DFT results

Task: estimate the PBEsol result for Ag$_3$CuIn$_8$ (space group P422).
Answer: density of states within about 0.4 eV of the Fermi energy 0.371 states/eV per atom